Simulation summary

crystal & symmetry & method & theoretical bandgap [eV] \\
\hline
MnZnSe2 (manganese zinc selenide) & P-3m1 & DFT-PBE & 0.00 \\
ordered ScAl0.5Ga0.5O3 & Cm & DFT-PBE & 2.77 \\